{"compound": "elpasolite Rb2NaYF6", "space_group": "Fm-3m", "method": "HSE06, of the electrons alone, at long wavelengths", "Δn": 0.000, "RI": 1.410}
{"compound": "Na₂S₂O₈", "space_group": "P1̄", "method": "r²SCAN, of the electrons alone, at long wavelengths", "RI": 1.506, "Δn": 0.127}
{"compound": "Rb₂PtH₃I₃", "space_group": "P31m", "method": "r²SCAN, static, by perturbation theory", "static powder SHG coefficient [pm/V]": 6.22, "static second-harmonic d coefficient for like polarizations in the most favorable direction [pm/V]": 12.42}
{"compound": "sodium barium strontium hydride (Na₄Ba₃SrH₁₂)", "space_group": "Pm", "method": "r2SCAN", "mean atomic volume [Å3/atom]": 16.2}
{"compound": "La2Hg2Cd12Zn3", "space_group": "R-3m", "method": "r2SCAN", "mean atomic volume [Å3/atom]": 21.6}
{"compound": "Ti2TlC", "space_group": "P63/mmc", "method": "PBEsol", "electrical resistivity of a square nanowire 8 nm wide at room temperature [μΩ-cm]": 20.0}
{"compound": "Dy4RhAl", "space_group": "F-43m", "method": "r2SCAN", "ρ_calc [g/cm³]": 8.57, "energy above the convex hull of competing phases [meV per atom]": -32, "DOS at the Fermi level [per eV per atom]": 0.58}
{"compound": "Cu2WSe4", "space_group": "Pma2", "method": "r²SCAN+D4", "effective mass of electrons [mₑ]": 0.93}
{"compound": "RaAg2", "space_group": "Fd-3m", "method": "r2SCAN", "mean atomic volume [Å3/atom]": 27.7}
{"compound": "CuAl(SO₄)₂", "space_group": "C2/m", "method": "r2SCAN", "static dielectric constant ε_0": 5.6}
{"compound": "Tm₂O₂S", "space_group": "P3̄m1", "method": "AMSET in r²SCAN with spin-orbit coupling", "Seebeck coefficient calculated with AMSET at room temperature and a hole concentration of 10¹⁹ cm⁻³ [μV/K]": 314}
{"compound": "rubidium gold thallium antimonide (Rb₂Au₃TlSb₂)", "space_group": "R3̄m", "method": "r²SCAN+rVV10, averaged at 300 K", "mean hole effective mass m_h* [mₑ]": 0.77}
{"compound": "lanthanum cadmium iodide (LaCd₂I₇)", "space_group": "C2/m", "method": "a calculation of effective masses (r²SCAN on HSE06+D3's structure, without spin-orbit coupling)", "mean hole effective mass m_h* [mₑ]": 2.14, "electron DOS mass [mₑ]": 0.95, "minimum directional electron effective mass [mₑ]": 0.70, "maximum directional electron effective mass [mₑ]": 6.86, "energy separation to the next conduction band at the CBM [eV]": 0.19, "valence-band DOS effective mass [mₑ]": 3.85}
{"compound": "ytterbium rhodium hydride (YbRhH₃)", "space_group": "Pm3̄m", "system": "wavelength: 633, thickness: 10", "method": "r²SCAN, from the optical spectrum", "plasma frequency of the conduction electrons [eV]": 4.23}
{"compound": "Mg(SCN)₂", "space_group": "Pnnm", "method": "r2SCAN", "enthalpy of formation [eV per atom]": -0.24}
{"compound": "titanium chromium boride (TiCrB₄)", "space_group": "Immm", "method": "r2SCAN", "calculated band-gap energy [eV]": 0.00}
{"compound": "AlAsS4", "space_group": "I-4", "method": "rev-vdW-DF2", "magnetic moment [μ_B/atom]": 0.00}
{"compound": "ZrCuGa intermetallic", "space_group": "P6₃/mmc", "method": "r2SCAN", "ρ_calc [g/cm³]": 7.54, "energy above the convex hull of competing phases [meV per atom]": 24, "E_coh [eV per atom]": 4.62, "DOS at the Fermi level [per eV per atom]": 0.75}
{"compound": "CsSbCl₆", "space_group": "C2/c", "method": "r²SCAN+rVV10", "ρ_calc [g/cm³]": 3.36, "energy above the convex hull of competing phases [meV per atom]": -85, "E_coh [eV per atom]": 2.83}
{"compound": "WSb2O6", "space_group": "Pc", "method": "r2SCAN", "magnetic moment [μ_B/atom]": 0.00}
{"compound": "HgCl·H₂O", "space_group": "C2", "method": "the Bethe-Salpeter equation (on r²SCAN's bands)", "S_1 exciton binding energy (BSE) [eV]": 0.951, "first bright exciton energy above S_1 [meV]": 0.000, "total oscillator strength per unit volume of the lowest-energy bright exciton [per nm³]": 5.85, "singlet–triplet energy gap ΔE_ST [meV]": 554.2}
{"compound": "potassium tin oxide (K₂Sn₂O₃)", "space_group": "I2₁3", "method": "r²SCAN+rVV10", "effective mass of electrons [mₑ]": 0.91}
{"compound": "sodium tin arsenide (NaSn₃As₄)", "space_group": "R3̄m", "method": "r2SCAN", "enthalpy of formation [eV per atom]": -0.16}
{"compound": "LuYO₂Te", "space_group": "P3̄m1", "method": "r2SCAN", "ρ_calc [g/cm³]": 7.63, "energy above the convex hull of competing phases [meV per atom]": 92, "E_coh [eV per atom]": 6.40}